Ti2Ge (space group I4/mmm) / DFT (LDA) / V/N 15.2 A^3/atom
NaLiTa2S4 (space group P-3m1), -1.5% biaxial strain in the (0001) plane / PET-OMAD-S (machine-learned potential) / V/N 16.0 A^3/atom
Co2PtNiAlSi (space group I212121), -1.5% biaxial strain in the (100) plane / hybrid DFT (HSE06) / V/N 13.0 A^3/atom
SrCaNi2Ag2Si4 (space group C222) / vdW-DF-cx / V/N 17.6 A^3/atom
CrCu5 (space group Cmmm) / PET-OMat-S (machine-learned potential) (remark: not the ground state) / V/N 12.3 A^3/atom
KRbSnCl6 (space group P3m1) / DFT (r2SCAN) / V/N 28.9 A^3/atom
In2TlRbCl4 (space group P2/m) / PET-OMAD-S (machine-learned potential) / V/N 32.1 A^3/atom
ordered Zn0.5Hg0.5Se (space group Cm) / PET-OMat-S+D3(BJ) (machine-learned potential) / V/N 25.9 A^3/atom